Σ59 (553)[1-10] symmetric tilt grain boundary in fcc Cu, pulled along its normal at 0 K with the lateral lattice held, 50-site bicrystal 2.5 Å across at its narrowest with boundaries 12 Å apart, 450 eV cutoff, strain counted from the clean bicrystal's length, tension positive / DFT (PBEsol) / normal stress (at 0% strain) 0.2 GPa / normal stress (at 3% strain) 5.9 GPa / normal stress (at 6% strain) 9.8 GPa / normal stress (at 9% strain) 13.1 GPa / normal stress (at 12% strain) 15.3 GPa / normal stress (at 15% strain) 17.5 GPa
InP (F-43m), ordered alloy formed by replacing 1 out of every 8 P atoms with Si, neutral In8P7Si cell of symmetry F-43m, in shear on (111) along [11-2], other stresses relaxed / r2SCAN meta-GGA / true shear stress (at 42% shear strain) 4.36 GPa
Mo(CH2CHCHCH2) adsorbed on Mo(110) precovered with 8.0 O per nm², 1.12 nm² cell / rev-vdW-DF2 / net Bader charge on the adsorbate 0.44 e / work function change on adsorption -0.69 eV / highest harmonic wavenumber of the adsorbate 3127 cm-1
monoclinic HfO2 (P21/c), N on O's site next to N on O's site, on the O site with 3 Hf neighbours at a mean 2.08 Å and the O site with 3 Hf neighbours at a mean 2.08 Å, net spin 0 μB at charge 0 and 1 μB at charge -1, in a metastable form at charge -1 / HISS (remark: it has rearranged away from the named sites; one charge is never the lowest (negative U); such values missed their lab check) / relaxation energy (charge 0, from the geometry of charge -1) 1.41 eV / Huang Rhys factor (charge 0, from the geometry of charge -1) 48 / effective phonon energy (charge 0, along the 0/-1 configuration coordinate) 25 meV / relaxation energy (charge -1, from the geometry of charge 0) 1.19 eV / Huang Rhys factor (charge -1, from the geometry of charge 0) 40 / effective phonon energy (charge -1, along the 0/-1 configuration coordinate) 25 meV
stibnite Sb2S3, Co interstitial, in the growth that favours it most, with chemical potentials relative to the elements of -0.69 eV for Co / r2SCAN+rVV10 with HSE06 band edges (remark: a lower state may be missing; not checked against measurements) / formation energy with Fermi level at valence band top (charge -3) 5.45 eV / formation energy with Fermi level at valence band top (charge -4) 7.38 eV / formation energy with Fermi level in mid gap 1.04 eV
bare Ru(0001) surface, band of the rock of CH2 bonded to C and Zn (one mode per cell) at the reacting site before the step ZnEt* → Zn* + Et* (earlier: ZnEt2 dissociates at its bond to Et), 1.0 nm² cell / r2SCAN+rVV10 (remark: such values missed their lab check in r2SCAN+rVV10) / harmonic wavenumber 599 cm-1 / harmonic wavenumber with D in place of H 452 cm-1
the reaction PtF4* → PtF3* + F* on Pt(111) / harmonic transition-state theory on rev-vdW-DF2 (remark: this method missed its lab check on barriers) / log10 of the forward rate constant in s⁻¹ (200 °C) 6.2 / log10 of the forward rate constant in s⁻¹ (300 °C) 7.3 / log10 of the forward rate constant in s⁻¹ (400 °C) 8.1 / log10 of the backward rate constant in s⁻¹ (300 °C, per site at unit coverages) 6.6
amorphous In-Ga-Zn-O (In:Ga:Zn = 4:1:1), In atom (bonded to 6 O; 3.60 Å from the defect) at an O vacancy (charge +2; the missing O was bonded to 3 In and 1 Ga; nearest metals Ga at 2.3 Å, In at 2.6 Å, In at 2.6 Å, In at 2.6 Å and Zn at 2.7 Å) / r2SCAN meta-GGA (remark: such values missed their lab check, which had only other elements; a learned potential made the glass; the sign means little, as η is near 1) / quadrupole coupling C_Q of ¹¹⁵In -254 MHz / field-gradient asymmetry η 1